Simulation summary

AgMn2FeSe4 in I-4 | DFT-r2SCAN | largest atomic moment: 4.21 μB | magnetisation: 0.30 T | lead of parallel spins over the best other order: -273 meV per magnetic atom
CaLaCoO4 in P4/mmm | DFT-r2SCAN (remark: the magnetic order is undecided) | largest atomic moment: 0.08 μB | magnetisation: 0.01 T | size of the spin polarisation at Fermi level: 68 % | lead of parallel spins over the best other order: 3 meV per magnetic atom